DFT results

harmonic transition-state theory on optB88-vdW//rev-vdW-DF2 run on reaction Si3H8* + F* → SiH3SiH2SiH2* + HF* on Si-terminated IrSi(011) (axes b < a < c) precovered with 5.1 F per nm², lateral cell area: 1.57 nm² (remark: the same calculation in rev-vdW-DF2 missed its lab check on clean surfaces' barriers; the barrier may be too high, as the path starts above the reactants' lowest state; the layer rearranges into a higher form than its reference, and a lower one may exist; only an estimate, as no saddle converged; further bonds break past the saddle) finished: log10 of the backward rate constant in s⁻¹ (300 °C, per site at unit coverages) = -7.0
harmonic transition-state theory on r2SCAN+rVV10//rev-vdW-DF2 run on the reaction SiH3CH3* → SiH2CH3* + H* on Ni/Si-terminated NiSi(111) precovered with 2.6 PF3 per nm², 1.16 nm² cell (remark: the same calculation in rev-vdW-DF2 missed its lab check on clean surfaces' barriers; the layer rearranges into a higher form than its reference, and a lower one may exist) finished: log10 of the backward rate constant in s⁻¹ (300 °C, per site at unit coverages) = -0.7
harmonic transition-state theory on rev-vdW-DF2 run on reaction Cu(Me-amd)* → Cu* + Me-amd* on Al-terminated θ-CuAl2(001), Me-amd: N,N'-dimethylacetamidinate (remark: this method missed its lab check on barriers; the surface itself rearranges; the saddle has no imaginary mode on a rigid slab) finished: log10 of the backward rate constant in s⁻¹ (300 °C, per site at unit coverages) = 8.0
harmonic transition-state theory on rev-vdW-DF2 run on the reaction AlH2(acac)* → AlH2* + acac* on Al-terminated Ni2Al3(10-11), acac: acetylacetonate (remark: this method missed its lab check on barriers; the saddle has no imaginary mode on a rigid slab; the barrier may be far too high, as the path may not begin at the reactant's lowest pose) finished: log10 of the backward rate constant in s⁻¹ (300 °C, per site at unit coverages) = 8.6, log10 of the reaction probability per collision from the gas (300 °C) = 0.0
harmonic transition-state theory on r2SCAN+rVV10//rev-vdW-DF2 run on dissociation of adsorbed N2H4 into 2 adsorbed NH2 on Mo(321) at a F precoverage of 10.8 nm⁻², lateral cell area: 1.11 nm² (remark: the same calculation in rev-vdW-DF2 missed its lab check on clean surfaces' barriers) finished: log10 of the backward rate constant in s⁻¹ (300 °C, per site at unit coverages) = -13.2
harmonic transition-state theory on RPBE//rev-vdW-DF2 run on step in which adsorbed CH3C(O)O and adsorbed O react to give adsorbed CH2C(O)O and adsorbed OH on Ir(100) (remark: the barrier may be too low, as DFT didn't follow the whole path) finished: log10 of the backward rate constant in s⁻¹ (300 °C, per site at unit coverages) = 4.7
harmonic transition-state theory on RPBE//rev-vdW-DF2 run on HCOOH(a) → HCO(a) + OH(a) on Ru(10-15) precovered with 8.9 × 10¹⁴ CO/cm², lateral cell area: 1.35 nm² (remark: the layer rearranges into a higher form than its reference, and a lower one may exist; the barrier may be too high, as the path starts above the reactants' lowest state; the search may have missed a lower arrangement of the layer) finished: log10 of the backward rate constant in s⁻¹ (300 °C, per site at unit coverages) = 1.9
harmonic transition-state theory on rev-vdW-DF2 run on the reaction SiBrCl* → SiBr* + Cl* on Sc/Si-terminated ScSi(010) (axes c < a < b) (remark: this method missed its lab check on barriers; an adsorbate has partly split; the barrier may be far too high, as the path may not begin at the reactant's lowest pose; the saddle is mainly another motion than the bond's breaking) finished: log10 of the backward rate constant in s⁻¹ (300 °C, per site at unit coverages) = -3.9